Simulation summary

Compound	Space group	Case	Theory	Remark	Result
Co3Sn2S2	R-3m, No. 166	neutral tin-site vacancy (8-fold site), simulation box of 28 atoms	MS2	-	density of states within about 0.4 eV of the Fermi level 0.385 states/eV per atom; spin polarisation near the Fermi level 9.70 %; net spin moment of the cell 11.88 μB; largest spin moment on one atom 1.141 μB
TaMo3Se6Te2	P-6m2, No. 187	indium on the molybdenum site (site 1 of 2), sublattice concentration 1/12	DFT-LDA	doubtful: the cells may differ in a second way, such as a distortion that only some of them made, so their differences needn't come from the stated change	density of states within about 0.4 eV of the Fermi level 0.430 states/eV per atom